DFT results

TiAuAl2 [P4/mmm] was studied in optB88-vdW, where its density of states within about 0.4 eV of the Fermi level equals 0.485 states/eV per atom.
Within PBEsol+DMFT, the (110) facet of GaMgRu [I4mm] (6.7 Å thick) is found to have a largest lasting moment of a d shell in the paramagnet of 0.143 μB, a largest instantaneous moment of a d shell of 1.431 μB and a mass enhancement of the quasiparticles of 1.186.